Computed values

transition-state theory on r²SCAN+rVV10 run on amorphous HfO₂ film surface with an areal OH density of 6.7/nm², reaction O-H* + Hf(MeCp)2Me2 → O-Hf(MeCp)2Me* + CH4 (Hf(MeCp)2Me2 = dimethylbis(methylcyclopentadienyl)hafnium) at a full inhibitor layer of bis(dimethylamino)dimethylsilane (bound by SiMe2(NMe2)2 + H* → SiC4H12N* + C2H7N; 1.7 per nm²), less one molecule per cell,, 1.19 nm² periodic slab, gas held at 10 Pa (remark: not checked against measurements; one patch of a glass that a learned potential made; with estimated vibrations) finished: common logarithm of the net per-site reaction rate in s⁻¹ at 150 °C, competition from other reactions ignored = -0.3, common logarithm of the net per-site reaction rate in s⁻¹ at 250 °C, competition from other reactions ignored = -0.6, common logarithm of the net per-site reaction rate in s⁻¹ at 350 °C, competition from other reactions ignored = -0.9
rev-vdW-DF2//r²SCAN+rVV10 run on anatase TiO₂(101) without adsorbates, etch step CH3Cl(g) → CH3 (on 1 O) + Cl (on 1 Ti) (CH3Cl breaking its C-Cl bond), A = 1.16 nm² per surface cell (remark: not checked against measurements) finished: E_ads before reaction (negative = bound) = -0.51 eV, reaction energy referenced to the separated reactants = -0.65 eV
HSE06 on r²SCAN geometries run on InGaZnO₄ in the amorphous state, Zn atom (bonded to 5 O; to 6 O without the defect; 2.35 Å from the defect) at an O vacancy (charge +2; the missing O was bonded to 1 In, 2 Ga and 1 Zn; nearest metals In at 2.3 Å, Zn at 2.3 Å, Ga at 2.4 Å, Ga at 2.7 Å and Ga at 2.9 Å) (remark: such values missed their lab check; a learned potential made the glass; includes a lasting rearrangement of the glass) finished: ⁶⁷Zn quadrupolar coupling constant C_Q = 15.6 MHz
r²SCAN with half a core hole run on amorphous In-Ga-Zn oxide (In:Ga:Zn = 1:1:4), O atom (neighbours Ga at 1.85 Å (which has 4 O), Ga at 1.88 Å (3 O), Zn at 2.01 Å (5 O); 2.78 Å from the defect) at an O vacancy (charge 0; the missing O was bonded to 1 In, 1 Ga and 1 Zn; nearest metals Ga at 1.4 Å, In at 1.8 Å, Zn at 2.5 Å, In at 3.5 Å and In at 3.5 Å), 1 eV broadening, energy scale calibrated to ZnO's measured peak (remark: not checked against measurements; a learned potential made the glass) finished: O K-edge absorption cross section at the 1st of 2 peaks = 1.50 Mb, absolute height of the 2nd of 2 peaks in the oxygen K-edge absorption spectrum = 0.51 Mb
r²SCAN+rVV10 run on cluster of 4 Rh atoms on the bare AlN(101̄0) surface, unreacted adsorbed state (remark: this method missed its lab check; a larger cell may hold a lower, longer shape) finished: energy of the heaped or upright form less the flat-lying form = 0.11 eV
HSE06 on r²SCAN geometries run on amorphous phase of In-Ga-Zn-O with 4:2:3 cation stoichiometry, O atom (bonded to 3 In and 1 Zn; 3.93 Å from the defect) at interstitial H (charge +1; as a hydroxyl; nearest metals Ga at 2.4 Å, In at 2.7 Å, Ga at 2.8 Å, In at 2.8 Å and In at 2.8 Å) (remark: such values missed their lab check; a learned potential made the glass) finished: electric quadrupole coupling constant C_Q of the O-17 nucleus = -2.03 MHz
r²SCAN+rVV10 run on amorphous SiO₂ with a methylated surface, used as a model of SiOCH, having 2.8 Si-CH₃ and 1.4 OH per square nanometer, reaction O-H* + SiH3(nBu) → O-SiH2(nBu)* + H2 (SiH3(nBu) = butylsilane), slab cell with a surface area of 1.45 nm² (remark: one patch of a glass that a learned potential made; the slab may have a lower form) finished: final-state (FS) bond length of the new Si–O bond = 1.65 Å
RPBE//rev-vdW-DF2 run on NH2 adsorbed on W(110) (remark: the same calculation in rev-vdW-DF2 missed its lab check) finished: formation energy w.r.t. NH₃(g) + H₂(g) = -0.85 eV
r²SCAN+rVV10//rev-vdW-DF2 run on SiCl₃I adsorbate on Ni-terminated δ-Ni₂Si(100) (lattice axes b < a < c) (remark: the same calculation in rev-vdW-DF2 missed its lab check) finished: energy of adsorption (negative = exothermic) = -1.51 eV, formation energy w.r.t. HCl(g) + SiH₄(g) + HI(g) + H₂(g) = -4.65 eV
r²SCAN+rVV10//rev-vdW-DF2 run on the reaction Si2H6* → SiH3SiH2* + H* on Mo(111) (remark: the same calculation in rev-vdW-DF2 missed its lab check; it probably has a faster way to split) finished: Ea from the adsorbed reactant = 0.06 eV, TS energy vs. gas-phase reactant = -2.24 eV
RPBE on rescaled rev-vdW-DF2 geometries run on MnP-type RhSi(011) slab in which one Rh atom 3.3 Å below the Si-terminated surface is replaced by P, c > a > b cell setting (remark: the same calculation in rev-vdW-DF2 missed its lab check on pure metals; a whole plane shifted sideways, so it may depend on the slab's size) finished: substitutional incorporation energy (P source: gaseous PH₃ minus 3/2 H₂, Rh sink: crystalline Rh) = 2.94 eV
rev-vdW-DF2 run on C₆H₆(ads) on TiN(100), mixed N–Ti termination, lateral cell area: 1.07 nm² (remark: not checked against measurements) finished: average E_ads at 0.9 adsorbates/nm², negative for exothermic adsorption = -0.64 eV, average E_ads at 1.9 adsorbates/nm², negative for exothermic adsorption = -0.63 eV, average E_ads at 2.8 adsorbates/nm², negative for exothermic adsorption = -0.63 eV
r2SCAN run on Ga₂O₃ in the amorphous state, O atom (bonded to 3 Ga; 3.47 Å from the defect) at interstitial H (charge +1; as a hydroxyl; nearest metals Ga at 2.4 Å, Ga at 2.5 Å, Ga at 2.5 Å, Ga at 2.7 Å and Ga at 2.8 Å) (remark: such values missed their lab check; a learned potential made the glass) finished: electric quadrupole coupling constant C_Q of the O-17 nucleus = 6.11 MHz, quadrupolar asymmetry = 0.06
r2SCAN run on a Si dangling bond (backed by three Si) near the interface of HfSiO4 on Si(001), 0.6 Å into the Si from interface 1, the upper (001) face of Si against HfSiO4, total charge 0, reaction: Si• + H2O → Si-OH + H (remark: one path at one site in one model; the released atom ends up bonded, not free; an end point may not be fully relaxed; more than one step, with one saddle converged; the path dips below its start; the path dips below its end; the reactants have a lower arrangement; the products have a lower arrangement; only H's modes are counted; not checked against measurements) finished: zero-point energy of the transition state minus that of the reactant state, with hydrogen = -0.229 eV, ZPE correction to the forward barrier (D) = -0.162 eV, ΔZPE of the reverse barrier with hydrogen = -0.060 eV, ZPVE correction to the reverse reaction barrier with D = -0.042 eV, zero-point energy contribution to ΔE of reaction, with hydrogen = -0.170 eV, difference in zero-point energy between products and reactants, with deuterium = -0.120 eV
r²SCAN+rVV10 run on HfF4(100), ligand transfer F* + Hacac → acac* + HF, which hands acac to a top Hf atom (originally bonded to 6 F), 1.52 nm² cell finished: r(O-Hf) at the TS, bond formed = 2.15 Å, r(H-F) at the TS, bond formed = 1.25 Å, hydrogen-oxygen distance in the transition-state geometry, for the bond that breaks = 1.13 Å, fluorine-hafnium distance in the transition-state geometry, for the bond that breaks = 2.13 Å, ν_imag of the transition state (lower bound) = 560 cm⁻¹
r²SCAN+rVV10 run on clean (0001) facet of Ru, RuO4 adsorbed on a full inhibitor layer of butylamine (bound by BuNH2 → C4H10N* + ½ H2; 2.5 per nm²), less one molecule per cell,, slab cell with a surface area of 1.57 nm² (remark: not checked against measurements; a better pose may have been missed; the adsorbed precursor has a lower state, perhaps behind a barrier) finished: energy change on adsorption of the intact molecule (negative if bound) = -5.04 eV